When Sc2Mg2InGa (space group P-6m2) is calculated with r²SCAN, the bulk modulus K is 66 GPa.